Calculations on PbReS2Se2 (P3m1, trigonal) with rev-vdW-DF2 yield a volume of 22.6 Å³/atom. Calculations on BaTi2SnO6 (P4/mmm, tetragonal) (lattice fixed to that of SrTi2SnO6) with DFT (r2SCAN) yield a mean distance to the nearest neighbour of 2.111 Å and a mean distance from the Ba site to its 12 nearest neighbours of 2.791 Å. With DFT (LDA), we obtain for TaWSe4 (P-3m1, trigonal) (under uniaxial strain of +0.8% in the [1-100] direction) a density of states within about 0.4 eV of the Fermi level of 0.339 states/eV per atom. Calculations on Cd3ZnSe2Te2 (P3m1) with DFT-PBE yield a bulk modulus of 40 GPa.